Computed values

At the r²SCAN level, a Mg₃La₄Co₂(110) slab in P2/m, monoclinic (13.2 Å thick) shows an electron work function of 2.77 eV.
According to GGA-PBEsol, BaSrMg₁₀Ni₄ in C2/m, monoclinic has a formation enthalpy of -0.07 eV/atom.
At the GGA-PBEsol level, a RuNi₂Al₃(101) slab in P4/mmm, tetragonal (5.6 Å thick) shows a computed energy band gap of 0.00 eV.
According to rev-vdW-DF2, La₃IrIn₃Sn₂ in P6̄2m, hexagonal has an average DOS within approximately ±0.4 eV of the Fermi level of 0.438 states/eV per atom.
According to r²SCAN, a substitutional In impurity at the Sn site (In(Sn)) in Ba₃LaSn₂O₉ in P3̄m1, trigonal (1 of 4 replaced) has a length of lattice vector a of 6.056 Å, a lattice constant c of 7.521 Å, an average of the 6 shortest interatomic distances from the doping site of 2.125 Å and a per-atom volume change ΔV/V0 of 0.244 %.
According to r²SCAN, a neutral vacant S site (Va(S)) in Zr₂AgS₄ in I4₁/amd, tetragonal (relative to the pure elements, supercell of 28 atoms) has a formation energy of 3.42 eV.
At the SOGGA level, a substitutional Fe impurity at the Mn site (Fe(Mn)) in Na₂MnSnO₄ in P2/m, monoclinic (1 of 4 replaced) (remark: doubtful: it includes the strain energy of another functional's geometry) shows a substitution energy E_sub of 0.90 eV.
According to r²SCAN, a neutral As-on-Ru antisite defect (As(Ru)) in MnRu₂As in P4/mmm, tetragonal (relative to the pure elements, supercell of 32 atoms) has a formation energy of 2.23 eV.